Calculated properties

Compound, System, Theory, Remark, Average energy change of the reaction per molecule [eV], Reaction energy for reinstating the most weakly bound molecule in the layer [eV]
a-Al2O3 (7.2 OH/nm²), "full inhibitor layer of butyl(dimethylamino)dimethylsilane (bound by SiMe2(nBu)(NMe2) + H* → SiC6H15* + C2H7N), 1.11 nm² cell, 2.7 molecules per nm²", optB88-vdW//r²SCAN+rVV10, r2SCAN+rVV10 missed its lab check on layers' densities and losses; one patch of a glass that a learned potential made; the slab has a lower form, -1.34, -1.38